{"formula": "hydroxylated α-cristobalite SiO2(101) with 4.9 single silanols per nm²", "case": "reaction O-H* + B(OEt)3 → O-B(OEt)2* + EtOH (first ligand exchange), 1.63 nm² surface cell", "xc": "rev-vdW-DF2//r²SCAN+rVV10", "remark": "r2SCAN+rVV10 missed its lab check on barriers; a higher saddle may lie on the way", "Ea from the adsorbed state [eV]": 0.95, "ΔETS with reactants at infinite separation as reference [eV]": -0.01, "Ea,rev (from adsorbed products) [eV]": 0.83, "overall energy barrier including desorption (largest rise from any state to a later one) [eV]": 0.95}
{"formula": "gaseous PtCl3", "case": "name: platinum trichloride", "xc": "B2GP-PLYP-D3(BJ)//ωB97X-D3(BJ)", "remark": "not checked against measurements", "IP_vert [eV]": 10.11, "adiabatic ionisation potential (AIP) [eV]": 9.68, "vertical electron affinity [eV]": 3.98, "electron affinity (adiabatic) [eV]": 4.15, "anion vertical electron detachment energy (VEDE) [eV]": 4.28}
{"formula": "bilayer of MoSSe (Se-Mo-S from the bottom) on MoSe2 with its upper layer shifted 1/6 of the cell's long diagonal from AbA AcA stacking", "case": "sites lettered from the bottom, anions in capitals, strained to a common lattice, AbA BaB is at 1/3", "xc": "r²SCAN+rVV10", "remark": "not checked against measurements", "relative energy with respect to AbA BaB stacking [meV per unit cell]": 45.12, "interlayer separation measured between the facing planes of atoms [angstrom]": 3.612, "Δφ (electrostatic potential in vacuum, above minus below) [mV]": -727.4}
{"formula": "O-site N dopant in amorphous InGaZnO (In/Ga/Zn = 1/3/2)", "case": "charge +1, as N bonded to an O, with O bonded to Ga at 1.96 Å, In at 2.34 Å, and N bonded to Ga at 1.93 Å, In at 2.17 Å, In at 2.18 Å", "xc": "r2SCAN meta-GGA", "remark": "a learned potential made the glass; the holes would rather be in the valence band", "oxygen–nitrogen bond length [angstrom]": 1.591, "harmonic frequency of the defect's highest localized mode with the host clamped [cm^-1]": 736, "Bader charge q_Bader of that O [e]": -0.91, "Bader charge q_Bader of that N [e]": -0.95}
{"formula": "non-crystalline HfO2 with 6.7 surface OH groups per square nanometer", "case": "reaction C3H9Si* + H2 → C3H10Si + H* at a full inhibitor layer of (dimethylamino)trimethylsilane (bound by SiMe3(NMe2) + H* → SiC3H9* + C2H7N; 2.5 per nm²), 1.19 nm² supercell", "xc": "optB88-vdW//r²SCAN+rVV10", "remark": "r2SCAN+rVV10 missed its lab check on layers' densities and losses; one patch of a glass that a learned potential made", "activation barrier relative to the adsorbed state [eV]": 2.48, "ΔE‡ relative to the separated reactants [eV]": 2.31, "reaction energy before product desorption, relative to the separated reactants [eV]": 0.78, "ΔE, separated reactants → separated products [eV]": 1.42, "by-product desorption energy [eV]": 0.64}
{"formula": "amorphous InGaZnO4", "case": "Ga atom (bonded to 4 O; 3.57 Å from the defect) at an O vacancy (charge +2; the missing O was bonded to 3 In and 1 Ga; nearest metals In at 2.2 Å, Ga at 2.2 Å, In at 2.4 Å, In at 2.9 Å and Zn at 3.5 Å)", "xc": "LAK on r²SCAN geometries", "remark": "such values missed their lab check; a learned potential made the glass", "NQCC C_Q for Ga-71 [MHz]": 12.2}
{"formula": "dissociative electron attachment to gas-phase CH2ClBr yielding CH2Br⁻ + Cl", "xc": "B2GP-PLYP-D3(BJ)//ωB97X-D3(BJ)", "remark": "not checked against measurements", "0 K thermochemical threshold energy [eV]": 2.49}
{"formula": "H-passivated Si(110)", "case": "reaction SiH3CH3(g) + H* → SiH2CH3* + H2(g) (exchange with a surface group; the molecule's Si atom gives one of its own H atoms to the leaving group, and takes the surface's) at a surface Si atom, 1.25 nm² supercell", "xc": "r²SCAN+rVV10", "remark": "its k-points omit Γ, so the gap may be too wide", "slab LUMO energy relative to vacuum after the reaction step (any gaseous product removed) [eV]": -3.11}
{"formula": "Ir/Co(0001) surface alloy with 0.25 ML Ir in the top layer", "xc": "RPBE", "remark": "the added element's arrangement is assumed", "workfunction [eV]": 4.95}
{"formula": "TaN", "sg": "P-6m2, hexagonal", "case": "oxygen trapped by the tantalum vacancy, O coordinated by 2 Ta and 4 N, vacancy formation energy included, O from H2O releasing H2, removed Ta referenced to elemental Ta", "xc": "r²SCAN+rVV10 on rescaled r²SCAN geometries", "remark": "not checked against measurements", "solution energy without ZPE correction [eV]": 5.27, "impurity solution energy after r2SCAN zero-point correction [eV]": 5.08}
{"formula": "amorphous In-Ga-Zn-O (In:Ga:Zn = 3:1:1)", "case": "In atom (neighbours O at 2.07, 2.13, 2.17 and 2.40 Å; H at 1.82 Å; nearest metal Ga at 3.13 Å; 1.82 Å from the defect) at interstitial H (charge -1; as H on metal; nearest metals In at 1.8 Å, In at 2.2 Å, Ga at 2.6 Å, In at 2.8 Å and In at 3.4 Å)", "xc": "r²SCAN ΔSCF", "remark": "not checked against measurements; a learned potential made the glass; usually not the lowest form at this charge; includes a lasting rearrangement of the glass; without the cell's charged background, about 0.2 eV higher per unit of positive charge", "In 3d core-level shift (CLS) from the mean In binding energy in the pristine film [eV]": 0.13}
{"formula": "4H-SiC", "sg": "P6_3mc, hexagonal", "case": "manganese substituting for silicon (Mn_Si), 4H polytype, charge -1, spin 2, on the quasi-cubic site of Si, about Cs symmetry, nucleus: Si with 4 C at 1.87 to 1.91 Å, 3.1 Å from the atom with the most spin, mean of 3 alike", "xc": "r²SCAN on HSE06 geometries", "remark": "the isotropic part lacks core polarization", "isotropic hyperfine interaction with the ²⁹Si nucleus [MHz]": -9.90, "anisotropic part b of the silicon-29 hyperfine interaction (where A∥ = a + 2b) [MHz]": -0.67}
{"formula": "NbSi2(10-12) slab with one Zn atom substituted at the Nb site 3.3 Å below its Si-terminated surface", "xc": "r²SCAN+rVV10 on rescaled rev-vdW-DF2 geometries", "remark": "the same calculation in rev-vdW-DF2 missed its lab check on pure metals", "E_f(Zn_Nb) with respect to solid Zn and Nb [eV]": 3.39, "ΔE_seg (this site minus the equivalent site at 4.1 Å depth) [eV]": -0.53}
{"formula": "free-standing θ-Al2O3(100) slab (C2/m) with 6 cation layers", "case": "indexed on a 11.8 × 2.9 × 5.6 Å cell, 2×1 cell, with 1 × (O replaced by 2 F) on each face per 33 Å² cell", "xc": "r²SCAN+rVV10", "remark": "not checked against measurements", "mean Bader charge of the cations in cation layer 1, counted inward from the surface and averaged over the two faces [e]": 2.51, "mean Bader charge of the cations in cation layer 2, counted inward from the surface and averaged over the two faces [e]": 2.50, "mean Bader charge of the cations in cation layer 3, counted inward from the surface and averaged over the two faces [e]": 2.50}
{"formula": "SiH3F adsorbed on Si-terminated C54-TiSi2(111)", "xc": "rev-vdW-DF2", "remark": "this method missed its lab check on binding energies; some starts fell apart, so it may be short-lived", "harmonic-oscillator adsorption free energy at 10 Pa, 200 °C [eV]": 0.67, "harmonic-oscillator adsorption free energy at 10 Pa, 300 °C [eV]": 0.90, "harmonic-oscillator adsorption free energy at 10 Pa, 400 °C [eV]": 1.13}
{"formula": "W in place of one Si atom 1.5 Å below the Si-terminated CoSi2(111) surface", "xc": "rev-vdW-DF2", "signed vertical distance of W above the clean slab's top atoms [angstrom]": -1.32, "off-site relaxation distance of tungsten [angstrom]": 0.14, "W–Co nearest-neighbour distance [angstrom]": 2.31, "W–Si nearest-neighbour distance [angstrom]": 2.61, "Bader charge on W [e]": 0.71, "largest shift in a host atom's position [angstrom]": 0.09}